WN (10-12)/Cu (100) interface | r2SCAN+rVV10 | work of interfacial separation: 4.11 J m-2 | shortest interfacial contact distance: 2.50 Å | junction contact potential: -0.183 eV
Sr/InAs (100) Schottky junction | r2SCAN | interface energy per unit area: -3.70 J m-2
CuAlSe2 (101)/YOF (0001) interface | r2SCAN+rVV10 with HSE06 band edges | valence band offset of CuAlSe2 with respect to YOF: 3.18 eV | conduction band offset of CuAlSe2 with respect to YOF: -1.17 eV
ZnCdTe (31.25% Zn)/Hg0.125Zn0.3125Cd0.375Mg0.1875Te heterojunction, strained to Zn0.375Cd0.625Te (001) | HSE06+SOC | conduction band offset of Hg0.125Zn0.3125Cd0.375Mg0.1875Te with respect to Zn0.3125Cd0.6875Te: 0.00683 eV | valence band offset of Zn0.3125Cd0.6875Te with respect to Hg0.125Zn0.3125Cd0.375Mg0.1875Te: 0.0576 eV | calculated band gap Eg of Zn0.3125Cd0.6875Te: 1.40 eV | calculated band gap Eg of Hg0.125Zn0.3125Cd0.375Mg0.1875Te: 1.47 eV
La2O (Fd-3m) | r2SCAN | largest atomic magnetic moment: 0.12 μ_B | Js: 0.18 T | absolute spin polarisation at the Fermi level: 9 %
TaNi2 (110)/hexagonal ZnS (0001)A [4H polytype] interface | r2SCAN+rVV10 | shortest interfacial contact distance: 2.11 Å | interface dipole potential: -0.464 eV
Ta3AlC2 (0001)/NiSi2 (110) interface | r2SCAN+rVV10 | work of interfacial separation: 4.41 J m-2 | shortest interfacial contact distance: 2.54 Å | junction contact potential: 0.341 eV
I-42d CuGaSe2(101) on Fm-3m PbS(110) | r2SCAN+rVV10 | work of interfacial separation: 0.686 J m-2 | shortest interfacial contact distance: 2.28 Å | interface dipole potential: 1.10 eV
Pd (111)/HgIn (01-12) interface | r2SCAN+rVV10 | work of interfacial separation: 3.03 J m-2 | shortest interfacial contact distance: 2.62 Å | junction contact potential: 1.25 eV
MoSi2/AlGaSb2 (110) Schottky junction | r2SCAN | interface energy per unit area: 1.60 J m-2
hexagonal CdSe (0001)A/ZnGeO3 (0001) interface | r2SCAN+rVV10 | work of interfacial separation: 0.761 J m-2 | shortest interfacial contact distance: 2.44 Å | interface dipole potential: 0.272 eV
bilayer with MoSSe on top of MoSeTe | r2SCAN+rVV10 with HSE06 band edges | conduction band offset of MoSSe with respect to MoSeTe: -0.200 eV
amorphous Si0.9Dy0.1O1.95 on 4H-SiC | r2SCAN with hybrid band edges (remark: a learned potential made the glass; this method failed a lab check: barrier for electrons; 4f levels left out) | conduction band offset of Si0.9Dy0.1O1.95 with respect to 4H-SiC: 2.46 eV
P212121 Ag2SiO3(001) on P63mc CdSe(10-10) | r2SCAN+rVV10 | work of interfacial separation: 1.29 J m-2 | shortest interfacial contact distance: 2.15 Å | interface dipole potential: 0.163 eV
BaMg5Sn2 (Immm) | r2SCAN | room-temperature resistivity: 71 micro-ohm cm
AlN (10-10)/SnO2 (110) interface, coincidence cell 3 | r2SCAN+rVV10 with HSE06 band edges | valence band offset of AlN with respect to SnO2: 1.03 eV | conduction band offset of AlN with respect to SnO2: 3.82 eV
bilayer with CaFI on top of GaSe | r2SCAN+rVV10 with HSE06 band edges (remark: this method failed a lab check: barrier for holes) | valence band offset of GaSe with respect to CaFI: 0.712 eV
SrWO4 (101)/KLuS2 (0001) interface, coincidence cell 2 | r2SCAN+rVV10 with HSE06 band edges | valence band offset of SrWO4 with respect to KLuS2: -2.97 eV | conduction band offset of SrWO4 with respect to KLuS2: -0.301 eV
ZnRh2O4 (100)/SrHBr (001) interface | r2SCAN+rVV10 | work of interfacial separation: 1.09 J m-2 | shortest interfacial contact distance: 2.44 Å | interface dipole potential: 0.207 eV
SiC (110) [F-43m]/BaS (100) interface | r2SCAN+rVV10 with HSE06 band edges | valence band offset of SiC with respect to BaS: 0.959 eV | conduction band offset of SiC with respect to BaS: 0.118 eV
Co (0001) deposited on ZrO2 (001) (tetragonal zirconia structure) | r2SCAN+rVV10 with HSE06 band edges | n-type Schottky barrier height: 1.31 eV
Cu2MgSiS4 (010)/Cu2CdSnTe4 (103) interface | r2SCAN+rVV10 | work of interfacial separation: 0.263 J m-2 | shortest interfacial contact distance: 2.57 Å | interface dipole potential: 0.203 eV
TiN (100) contact to 1L-InSe | r2SCAN+rVV10 | unrelaxed work of separation W_sep: 0.553 J m-2 | out-of-plane spacing between the 2D layer and the electrode: 3.03 Å | work function Φ of the contact: 2.86 eV | sheet-induced vacuum level shift: 1.17 eV
ZrB2 (0001)/GaGeTe (0001) interface | r2SCAN+rVV10 (remark: this method failed a lab check: work of separation) | work of interfacial separation: 1.46 J m-2